Simulation summary

Within PET-MAD-S 1.6 (machine-learned potential), ordered Sc₀.₂₅Ga₀.₂₅Al₀.₅N in Pm is found to have a bulk modulus K of 182 GPa.
Within SevenNet-0 (machine-learned potential), ordered Sr₀.₅Ca₀.₅SnO₃ in P4/mmm is found to have a bulk modulus K of 143 GPa.
FeCuBaAs₂ in F222 was studied in PET-OMat-S (machine-learned potential), where its bulk modulus K equals 48 GPa.
Within PET-MAD-S 1.6 (machine-learned potential), K₆SbBi in P6̄m2 is found to have a bulk modulus K of 12 GPa.
Within MACE-MPA-0 (machine-learned potential), ordered Hf₀.₅Zr₀.₅Ge in Pmmn (remark: doubtful) is found to have a bulk modulus K of 134 GPa.
Co₂Pt₃Fe in Pmmm was studied in EAM (force field), where its bulk modulus K equals 228 GPa.
Pb₃Ga in Fm3̄m was studied in PET-OMat-S (machine-learned potential), where its bulk modulus K equals 37 GPa.
Within PET-OMat-S+D3(BJ) (machine-learned potential), ScBiSe2Te in R3m is found to have a bulk modulus K of 49 GPa.
Within PET-MAD-S 1.6 (machine-learned potential), Sr2Ag2AsSb in P-6m2 is found to have a bulk modulus K of 48 GPa.
In₃PAs₂ in I4̄m2 was studied in GGA-PBEsol, where its bulk modulus K equals 59 GPa.
Within MACE-MPA-0 (machine-learned potential), ordered AuIn₀.₅Al₁.₅ in Fmm2 is found to have a bulk modulus K of 85 GPa.
Within PET-OMat-S (machine-learned potential), AlNi₂Co in R3̄m is found to have a bulk modulus K of 168 GPa.